Computed values

When the surface reaction Ti(cyclo[CCHCHCHCH])(ads) → Ti(ads) + cyclo[CCHCHCHCH](ads) on Ti5Si3(0001) (Si/Ti termination) is calculated with rev-vdW-DF2 (remark: this method missed its lab check; the program warned about an electronic state; the saddle has no imaginary mode on a rigid slab), the Ea from the adsorbed reactant is 0.75 eV. When a defect pair of a nitrogen atom occupying an oxygen lattice site and a nitrogen atom occupying an oxygen lattice site in rock-salt magnesia (charge +2, spin 1, about D2h symmetry, nucleus: O with 6 Mg at 1.91 to 2.17 Å, 3.17 Å from the atom with the most spin, mean of 4 alike) is calculated with r2SCAN on HSE06 geometries, the ¹⁷O NQCC is -0.62 MHz and the Voronoi spin population of the atom is 0.009 electrons.